First-principles data

## the gas-phase dissociative electron attachment e⁻ + BCl2(NH3) → BCl(NH3)⁻ (as loosely held pieces) + Cl
B2GP-PLYP-D3(BJ)//ωB97X-D3(BJ) results
remark: not checked against measurements
thermodynamic threshold energy at 0 K: 4.38 eV